Simulation summary

Within DFT (PBE), the (1 1 0) facet of NbW2CrP2 (P4mm) (slab thickness = 9.0 Å) (remark: doubtful) is found to have a surface formation energy of 1.63 J/m^2. The (0 1 0) facet of Pt2Mo-type VNi2 (Immm) (slab thickness = 8.8 Å) was studied in DFT (PBE) (remark: doubtful: it includes the strain energy of another functional's geometry), where its surface formation energy equals 2.87 J/m^2. Within DFT (PBE), the (11-20) facet of NiAgAl2 (R3m) (slab thickness = 7.1 Å) is found to have a surface formation energy of 1.10 J/m^2. The (0 0 1) facet of beta-MoB (slab thickness = 6.1 Å) was studied in PW91 (remark: doubtful: it includes the strain energy of another functional's geometry), where its surface formation energy equals 3.47 J/m^2. Within MACE-MPA-0 (machine-learned potential), the (010) surface of CsCrCl3 (C2/m) (10.7 Å film) (remark: not the ground state) is found to have a surface formation energy of 0.16 J/m^2. Within PBEsol+D3, the (111) surface of AuGa2 (Fm-3m) (7.0 Å film) (remark: doubtful: it includes the strain energy of another functional's geometry) is found to have a surface formation energy of 1.09 J/m^2. Within DFT (PBE), the (001) surface of RuIn3 (P42/mnm) (7.2 Å film) (remark: doubtful: it includes the strain energy of another functional's geometry) is found to have a surface formation energy of 1.28 J/m^2. The (1 0 1) facet of Hf2N2O (I4/mmm) (slab thickness = 7.4 Å) was studied in SevenNet-l3i5+D3(BJ) (machine-learned potential), where its surface formation energy equals 1.10 J/m^2. Within DFT (PBE), the (0 1 0) facet of H-LaBO3 (P2_1/m) (slab thickness = 5.1 Å) is found to have a surface formation energy of 0.94 J/m^2. Within DFT (PBE), the (100) surface of GaAl2Sb2As (Imm2) (6.4 Å film) is found to have a surface formation energy of 0.56 J/m^2. The (1 0 0) facet of ferroelectric NaNO2 (slab thickness = 3.5 Å) was studied in r2SCAN meta-GGA, where its surface formation energy equals 0.22 J/m^2. The (0 0 1) facet of CaMoO4 (I4_1/a) (slab thickness = 5.5 Å) was studied in PET-OMat-S (machine-learned potential), where its surface formation energy equals 0.35 J/m^2. The (001) surface of GaAl4 (C2/m) (12.1 Å film) was studied in MACE-MPA-0 (machine-learned potential), where its surface formation energy equals 0.98 J/m^2. Within WC, the (0 1 0) facet of Ti3NbCN3 (Cm) (slab thickness = 7.5 Å) (remark: doubtful: it includes the strain energy of another functional's geometry) is found to have a surface formation energy of 3.23 J/m^2. The (1 0 0) facet of cassiterite (SnO2) (slab thickness = 11.9 Å) was studied in PBE+D3, where its surface formation energy equals 1.34 J/m^2. Within r2SCAN+D3(BJ), the (11-20) surface of MgSnN2 (R3m) (6.8 Å film) (remark: doubtful: it includes the strain energy of another functional's geometry) is found to have a surface formation energy of 1.71 J/m^2. Within r2SCAN meta-GGA, the (010) surface of Ta3CN2 (Imm2) (13.5 Å film) (remark: doubtful: it includes the strain energy of another functional's geometry) is found to have a surface formation energy of 3.66 J/m^2. Within LAK, the (0 1 0) facet of HgP4 (P2_1/c) (slab thickness = 15.6 Å) (remark: doubtful: it includes the strain energy of another functional's geometry) is found to have a surface formation energy of 0.84 J/m^2. The (1 0 0) facet of HInO2 (Pmn2_1) (slab thickness = 11.7 Å) was studied in DFT-LDA (remark: doubtful: it includes the strain energy of another functional's geometry), where its surface formation energy equals 1.47 J/m^2. Within PET-OMAD-S (machine-learned potential), the (11-20) facet of ordered W0.5Mo0.5N (P3m1) (slab thickness = 4.4 Å) is found to have a surface formation energy of 1.63 J/m^2. Within SevenNet-0 (machine-learned potential), the (110) surface of RuCo3Al4 (P4/mmm) (8.1 Å film) is found to have a surface formation energy of 2.19 J/m^2. Within Tersoff (force field), the (11-20) surface of wurtzite ZnO (P63mc) (9.9 Å film) is found to have a surface formation energy of 0.64 J/m^2. Within MACE-MPA-0 (machine-learned potential), the (11-20) facet of Li2NbBiO6 (R-3) (slab thickness = 7.8 Å) is found to have a surface formation energy of 0.72 J/m^2. Within PET-OMAD-S (machine-learned potential), the (010) surface of Al3As2Sb (Imm2) (6.3 Å film) is found to have a surface formation energy of 0.79 J/m^2.